Computed values

Compound; Space group; Case; Theory; Remark; Result; experiment
orthorhombic Bi1 Ge3 Th4(001) slab; Pmmm, No. 47; -; RPBE; on the ThGe side of (001), N next to Th, H to Ge and Th; "RPBE activation energy for NH3 dissociation from the gas phase 0.22 eV; activation barrier Ea for NH3(ads) dissociation calculated with the RPBE functional 0.98 eV; RPBE transition-state energy for NH3 dissociation 0.22 eV; RPBE dissociative adsorption energy of NH3 (adjacent fragments) -0.47 eV"; -
ThNi3; Immm; -; r2SCAN+rVV10; the magnetic order is undecided; "unsigned degree of spin polarisation at EF 30 %; energy gain of the FM state over the most stable alternative spin configuration 0.2 meV per magnetic atom"; -
triclinic F40 Ge2 Mg3 Zn15; P-1, No. 2; -; r2SCAN meta-GGA; -; "position of the hole polaron level relative to the valence band edge 3.24 eV; STH binding energy 1.62 eV"; -
orthorhombic Al13 Cu3 Mo6 Zn2(301) slab; Pmmm, No. 47; -; r2SCAN meta-GGA; -; E_surf 2.11 J m⁻²; -
CaGe; Cmcm; -; r2SCAN meta-GGA; -; "mass per unit volume 3.80 g/cm3; energy relative to the most stable decomposition products 18 meV per atom; crystal binding energy relative to isolated atoms 3.73 eV atom⁻¹; DOS(EF) 0.39 per eV per atom"; -
tetragonal HfTiO4 (hafnium titanate); I4_1/a, No. 88; -; HSE06 hybrid DFT; -; calculated band gap Eg 4.97 eV; HfTiO4 (orthorhombic, Pbcn): optical gap 3.42 eV (film, annealed, indirect allowed transition, XPS Hf:Ti 0.38:0.62, optical absorption)
BiBO3; P21/c; -; r2SCAN meta-GGA; -; bulk modulus 32 GPa; -
monoclinic Cd1 Cu2 Ge1 O4; P2/c, No. 13; -; r2SCAN meta-GGA; -; magnetic moment 0.00 μ_B/atom; -
Al7C3N3; P63mc; -; r2SCAN meta-GGA; -; calculated minimum direct band gap 1.61 eV; -
Cs2Cu2MgI6; P21/m; (012) surface; r2SCAN+rVV10; perhaps lowered by a distortion; E_surf 0.22 J m⁻²; -
tetragonal Ag1 Ga1 Te4 Zn2; I-42m, No. 121; -; r2SCAN+rVV10; -; bulk modulus 51 GPa; -
rhombohedral S3 Te3 Y4; R3m, No. 160; -; HSE06+D3; -; calculated band gap Eg 0.89 eV; -
AgSbO3; F-43m; -; r2SCAN meta-GGA; -; "shear elastic modulus 74 GPa; modulus of elasticity in tension 191 GPa"; -
triclinic Ca3 F11 Ta1; P-1, No. 2; -; r2SCAN+rVV10; -; ΔHf -3.98 eV atom⁻¹; -
monoclinic N8 Sc5 W1 Zr2; C2/m, No. 12; -; r2SCAN meta-GGA; -; magnetic moment 0.00 μ_B/atom; -
orthorhombic Na2W2O7 (disodium ditungstate); Cmc2_1, No. 36; -; r2SCAN meta-GGA; -; "mass per unit volume 6.32 g/cm3; energy relative to the most stable decomposition products 9 meV per atom; crystal binding energy relative to isolated atoms 5.78 eV atom⁻¹"; -